{"formula": "ScF₃", "sg": "Pm3̄m, #221", "case": "electrons", "xc": "r2SCAN + spin-orbit coupling", "S at carrier concentration 1e+18 cm⁻³ and T = 300 K [uV/K]": -747, "S at carrier concentration 1e+19 cm⁻³ and T = 300 K [uV/K]": -549, "S at carrier concentration 1e+20 cm⁻³ and T = 300 K [uV/K]": -352, "S at carrier concentration 1e+21 cm⁻³ and T = 300 K [uV/K]": -162}
{"formula": "Nb₂MgBa₃O₉", "sg": "P3̄m1, #164", "case": "holes", "xc": "r2SCAN + spin-orbit coupling", "S at carrier concentration 1e+18 cm⁻³ and T = 300 K [uV/K]": 744, "S at carrier concentration 1e+19 cm⁻³ and T = 300 K [uV/K]": 546, "S at carrier concentration 1e+20 cm⁻³ and T = 300 K [uV/K]": 349, "S at carrier concentration 1e+21 cm⁻³ and T = 300 K [uV/K]": 163}
{"formula": "Sr₂SiSe₂S₂", "sg": "P2₁/m, #11", "xc": "r2SCAN+rVV10", "Sr rms displacement from equilibrium along a, ⟨u_a²⟩^(1/2), at 298 K [Å]": 0.114, "RMS atomic displacement (Sr, b axis, 298 K) [Å]": 0.134, "rms displacement of Sr along c at 298 K [Å]": 0.098, "Si rms displacement from equilibrium along a, ⟨u_a²⟩^(1/2), at 298 K [Å]": 0.093, "RMS atomic displacement (Si, b axis, 298 K) [Å]": 0.096, "rms displacement of Si along c at 298 K [Å]": 0.096}
{"formula": "Zr6AuIn", "sg": "Pm-3", "xc": "PBEsol + spin-orbit coupling", "room-temperature resistivity [μΩ-cm]": 41.0}